Calculated properties

| compound | case | functional | remark | result |
|---|---|---|---|---|
| Si-Si bond cleavage in SiH(SiH3)2-SiH3 (a cluster model of silicon) by HF in aqueous solution | 4 further explicit waters, etchant at 1 mol/L, an alternative to the lowest path found, direct path with no adduct | DLPNO-CCSD(T)/CBS//B3LYP-D4 plus ωB97M-V/SMD solvation | this method missed its lab check | ΔG‡(25 °C, largest rise from reactants or any earlier minimum) 140.2 kJ mol⁻¹ |
| the aqueous cleavage of the In-As bond of In(OH)2(H2O)-AsH2 (a cluster model of InAs) by water | 2 further explicit waters, in pure water, hydrolysis | ωB97M-V/SMD//B3LYP-D4 | this method missed its lab check; the metal has fewer neighbors than in many solids, so may react far more easily than its film; the metal may hold too few waters; ωB97M-V's barriers on metals are below measured ones | ΔG‡(25 °C, largest rise from reactants or any earlier minimum) 105.1 kJ mol⁻¹; log₁₀(k_TST/s⁻¹) per bond (pure H₂O, 25 °C) -5.6 |
| reaction of H2O2 with AlCl2(H2O)–OAl(OH)2(H2O) (model compound for Al2O3) in water that cleaves the Al–O linkage but not the reagent's O–O bond | 3 further explicit waters, etchant at 1 mol/L, a path on which the metal first binds the new group | r2SCAN-D4/SMD//B3LYP-D4 | this method missed its lab check; the metal has fewer neighbors than in many solids, so may react far more easily than its film; the metal may hold too few waters; ωB97M-V's barriers on metals are below measured ones; forms with a further bridge, which can be much lower, were left out | ΔG‡(25 °C, largest rise from reactants or any earlier minimum) 50.9 kJ mol⁻¹; log10 of the Eyring rate constant per bond (s⁻¹) at 25 °C and 1 M etchant 3.9 |
| hydrolytic cleavage of the Si-O linkage of Si(CF3)(OH)2-OSiH3 by H3O⁺(aq) (cluster model, low-k film or silane monolayer) | 3 further explicit waters, etchant at 1 mol/L, associative path | ωB97M-V/C-PCM//B3LYP-D4 | this method missed its lab check; probably too high, as the hydronium must stay beside the bond | ΔG‡(25 °C, largest rise from reactants or any earlier minimum) 89.6 kJ mol⁻¹; log10 of the Eyring rate constant per bond (s⁻¹) at 25 °C and 1 M etchant -2.9 |
| Si-Si scission by HF2⁻(aq) (Si model cluster: SiF3-SiH2SiH3) | 3 further explicit waters, etchant at 1 mol/L, an alternative to the lowest path found, associative path | PBE0-D3(BJ)/SMD//B3LYP-D4 | this method missed its lab check; rough, as a constrained structure stands in for a saddle | ΔG‡(25 °C, largest rise from reactants or any earlier minimum) 61.0 kJ mol⁻¹ |
| HCl-assisted oxidation by H2O2 in water of the Si-Ge bond in a Si(GeH3)3-GeH3 cluster representing SiGe | 3 further explicit waters, etchant at 1 mol/L, its parts already together, one-step oxidation | ωB97M-V/SMD//B3LYP-D4 | this method missed its lab check; probably too high, as this functional overestimates saddles with a long O-O bond; ωB97M-V's barriers for Ge and SiGe are far above those from measured etch rates | ΔG‡(25 °C, largest rise from reactants or any earlier minimum) 151.3 kJ mol⁻¹; log₁₀(k_TST/s⁻¹) per bond (25 °C, [preassociated etchant] = 1 M) -13.7 |
| Si-C bond breaking by HF in the water-solvated Si(OH)3-CH3 cluster model of a low-permittivity organosilicate | 1 further explicit water, etchant at 1 mol/L, an alternative to the lowest path found, dissociative path | r2SCAN-D4/SMD//B3LYP-D4 | this method missed its lab check; rough, as a constrained structure stands in for a saddle | ΔG‡(25 °C, largest rise from reactants or any earlier minimum) 165.6 kJ mol⁻¹ |
| the aqueous cleavage of the Si-O bond of SiF3-OGa(OH)2(H2O) (a cluster model of a silicate of Ga) by water | 3 further explicit waters, in pure water, associative path | r2SCAN-D4/SMD//B3LYP-D4 | this method missed its lab check; the metal has fewer neighbors than in many solids, so may react far more easily than its film; the metal may hold too few waters; forms with a further bridge, which can be much lower, were left out | ΔG‡(25 °C, largest rise from reactants or any earlier minimum) 37.9 kJ mol⁻¹; log₁₀(k_TST/s⁻¹) per bond (pure H₂O, 25 °C) 6.2 |
| aqueous oxidation of the Si-P bond of SiH2(OH)-PH2 (a cluster model of phosphorus-doped silicon) by H2O2 with HCl | 3 further explicit waters, etchant at 1 mol/L, its parts already together, an alternative to the lowest path found, multistep oxidation | DLPNO-CCSD(T)/CBS//B3LYP-D4 plus ωB97M-V/SMD solvation | this method missed its lab check | ΔG‡(25 °C, largest rise from reactants or any earlier minimum) 91.0 kJ mol⁻¹ |
| aqueous-phase water attack that cleaves the Si-C bond of a low-k carbon-doped oxide model (the Si(OH)3-CH3 cluster) | 6 further explicit waters, in pure water, dissociative path | LC-ωPBE-D3(BJ)/SMD//B3LYP-D4 | this method missed its lab check | ΔG‡(25 °C, largest rise from reactants or any earlier minimum) 195.3 kJ mol⁻¹; log₁₀(k_TST/s⁻¹) per bond (pure H₂O, 25 °C) -21.4 |
| aqueous cleavage of the Si-O bond of Si(CH3)2-O in the ring Si(CH3)2O(SiH2O)3 (a cluster model of a low-k organosilicate) by F⁻ | 3 further explicit waters, etchant at 1 mol/L, associative path | ωB97M-V/C-PCM//B3LYP-D4 | this method missed its lab check | ΔG‡(25 °C, largest rise from reactants or any earlier minimum) 77.2 kJ mol⁻¹; log10 of the Eyring rate constant per bond (s⁻¹) at 25 °C and 1 M etchant -0.7 |
| the aqueous cleavage of the Si-O bond of Si(OH)3-OH by HF | 6 further explicit waters, etchant at 1 mol/L, associative path | PBE0-D3(BJ)/SMD//B3LYP-D4 | this method missed its lab check | ΔG‡(25 °C, largest rise from reactants or any earlier minimum) 57.6 kJ mol⁻¹; log10 of the Eyring rate constant per bond (s⁻¹) at 25 °C and 1 M etchant 2.7 |
| H2PO4⁻-mediated Si–O bond scission in [Si(OH)3–OB(OH)3]⁻ (borosilicate glass cluster model) in water | 3 further explicit waters, etchant at 1 mol/L, an alternative to the lowest path found, associative path | ωB97M-V/SMD//B3LYP-D4 | this method missed its lab check; continuum solvation is poor at so high a charge | ΔG‡(25 °C, largest rise from reactants or any earlier minimum) 56.8 kJ mol⁻¹ |
| hydrolytic Si–N scission mediated by aqueous H3PO4 in a Si(OH)3-NHSi(NH2)3 cluster representing silicon nitride | 3 further explicit waters, etchant at 1 mol/L, associative path | PBE0-D3(BJ)/SMD//B3LYP-D4 | this method missed its lab check; ωB97M-V's Si-N barriers are far below those from measured etch rates | ΔG‡(25 °C, largest rise from reactants or any earlier minimum) 67.7 kJ mol⁻¹; log10 of the Eyring rate constant per bond (s⁻¹) at 25 °C and 1 M etchant 0.9 |
| Si–Ge bond cleavage in SiH2(GeH3)-GeH3 (a cluster model of SiGe) by OH⁻ in aqueous solution | no further explicit waters, etchant at 1 mol/L, an alternative to the lowest path found, direct path with no adduct | ωB97M-V/C-PCM//B3LYP-D4 | this method missed its lab check; with so few waters the barrier may be far off; ωB97M-V's barriers for Ge and SiGe are far above those from measured etch rates | ΔG‡(25 °C, largest rise from reactants or any earlier minimum) 28.0 kJ mol⁻¹ |
| the aqueous cleavage of the Si-O bond of SiF3-OSiH3 (a cluster model of SiO2) by H2O2 (keeping its O-O bond) | 3 further explicit waters, etchant at 1 mol/L, associative path | ωB97M-V/SMD//B3LYP-D4 | this method missed its lab check | ΔG‡(25 °C, largest rise from reactants or any earlier minimum) 58.2 kJ mol⁻¹; log10 of the Eyring rate constant per bond (s⁻¹) at 25 °C and 1 M etchant 2.6; per-bond log_10(k_TST/L mol⁻¹ s⁻¹) at 25 °C in the dilute limit 2.6 |
| oxidative attack of aqueous ClO⁻ on the Si–H bond of SiF3-H | 3 further explicit waters, etchant at 1 mol/L, an alternative to the lowest path found, multistep oxidation | ωB97M-V/C-PCM//B3LYP-D4 | this method missed its lab check; rough, as a constrained structure stands in for a saddle; only the oxidant's O transfer was searched, and its Cl transfer may be much faster | ΔG‡(25 °C, largest rise from reactants or any earlier minimum) 70.7 kJ mol⁻¹ |
| aqueous Ge–Ge bond scission in the Ge model cluster Ge(GeH3)(OH)2–GeH3 by HF | 1 further explicit water, etchant at 1 mol/L, an alternative to the lowest path found, direct path with no adduct | ωB97M-V/SMD//B3LYP-D4 | this method missed its lab check; ωB97M-V's barriers for Ge and SiGe are far above those from measured etch rates | ΔG‡(25 °C, largest rise from reactants or any earlier minimum) 194.6 kJ mol⁻¹ |
| Ti–N bond breaking by HF2⁻(aq) in the TiF3-NH2 cluster model of an oxidized Ti nitride surface | 3 further explicit waters, etchant at 1 mol/L, a path on which the metal first binds the new group | ωB97M-V/C-PCM//B3LYP-D4 | this method missed its lab check; another path, with a much lower barrier, may be taken instead; the metal has fewer neighbors than in many solids, so may react far more easily than its film; the metal may hold too few waters; ωB97M-V's barriers on metals are below measured ones | ΔG‡(25 °C, largest rise from reactants or any earlier minimum) 47.4 kJ mol⁻¹; log10 of the Eyring rate constant per bond (s⁻¹) at 25 °C and 1 M etchant 4.5 |
| HF-promoted aqueous-phase hydrolysis of the Si-O linkage in the Si(OSiH3)3-OH cluster representing SiO2 | 3 further explicit waters, etchant at 1 mol/L, associative path | r2SCAN-D4/SMD//B3LYP-D4 | this method missed its lab check | ΔG‡(25 °C, largest rise from reactants or any earlier minimum) 71.5 kJ mol⁻¹; log10 of the Eyring rate constant per bond (s⁻¹) at 25 °C and 1 M etchant 0.3 |
| aqueous Sc-O scission with the HF/H3O⁺ pair as the etchant (ScCl2(H2O)-OSc(OH)2(H2O) cluster for Sc2O3) | 3 further explicit waters, etchant at 1 mol/L, its parts already together, an alternative to the lowest path found, a path on which the metal first binds the new group | LC-ωPBE-D3(BJ)/SMD//B3LYP-D4 | this method missed its lab check; the metal has fewer neighbors than in many solids, so may react far more easily than its film; the metal may hold too few waters; ωB97M-V's barriers on metals are below measured ones; forms with a further bridge, which can be much lower, were left out | ΔG‡(25 °C, largest rise from reactants or any earlier minimum) 53.6 kJ mol⁻¹ |
| the aqueous cleavage of the Si-O bond of Si(OSi(OH)3)F2-OSi(OH)3 (a cluster model of SiO2) by water (helped by H3PO4) | 3 further explicit waters, etchant at 1 mol/L, associative path | r2SCAN-D4/SMD//B3LYP-D4 | this method missed its lab check | ΔG‡(25 °C, largest rise from reactants or any earlier minimum) 50.8 kJ mol⁻¹; log10 of the Eyring rate constant per bond (s⁻¹) at 25 °C and 1 M etchant 3.9 |
| the aqueous cleavage of the Si-O bond of Si(OSiH3)F2-OSiH3 (a cluster model of SiO2) by water | 4 further explicit waters, in pure water, an alternative to the lowest path found, associative path | LC-ωPBE-D3(BJ)/SMD//B3LYP-D4 | this method missed its lab check | ΔG‡(25 °C, largest rise from reactants or any earlier minimum) 50.5 kJ mol⁻¹ |
| Si-C bond cleavage of the SiF3-CF3 cluster by the HF2⁻ anion in aqueous solution (pristine or plasma-exposed low-k film model) | 3 further explicit waters, etchant at 1 mol/L, a second alternative to the lowest path found, associative path | ωB97M-V/C-PCM//B3LYP-D4 | this method missed its lab check; rough, as a constrained structure stands in for a saddle | ΔG‡(25 °C, largest rise from reactants or any earlier minimum) 107.2 kJ mol⁻¹ |